Simulation summary

Calculations on Ti2V4Co5Ir [Imm2] with HSE06 (remark: doubtful: it includes the strain energy of another functional's geometry) yield a Ti6Co5Ir–V6Co5Ir mixing energy (Immm endmembers as reference) of -7.508 meV per atom.